Computed values

With r²SCAN, we obtain for an extra Ca atom in amorphous La2O3 (charge +2, Fermi level at mid-gap, mean over cells' lowest sites) (remark: not checked against measurements; a learned potential made the glass; the glass settled further in some cells) an E_sol (ref. bulk Ca) of -3.52 eV and a solution energy relative to a free Ca atom of -5.63 eV. Calculations on interstitial Ru (Ru_{i}) in ordered Mg0.5Zn0.5Se (P-4m2) (ordered alloy) with r²SCAN+rVV10 yield a d_NN(Ru–Se) at q = +2 of 2.70 Å, a d_NN(Ru–Zn) at q = +1 of 2.61 Å, a d_NN(Ru–Zn) at q = 0 of 2.54 Å and a d_NN(Ru–Zn) at q = -1 of 2.41 Å. With TASK, we obtain for V_In + H near the interface of a-HfO2 on a-In2O3 (within non-crystalline In2O3, 0.8 Å from interface no. 1) (remark: one site in one model; one charge is only metastable; the glass itself may hold the carrier; includes a wider rearrangement of the stack; involves a charge at which the stack's own anions bond to each other; the same calculation in HSE06 missed its lab check) a +3/+2 CTL referenced to the VBM of amorphous In2O3 of -0.13 eV. Calculations on the aqueous half-reaction [Cu(C6H6NO6)(H2O)2]⁻ + e⁻ ⇌ [Cu(C6H6NO6)(H2O)]²⁻ + H2O (ligand, in any protonation state: nitrilotriacetate) with ωB97M-V/SMD//B3LYP-D4 with no outer waters and a literature proton hydration energy (remark: this method missed its lab check; the method's mean absolute error on like measurements is 0.49 V) yield a standard potential E° vs. SHE of -0.31 V.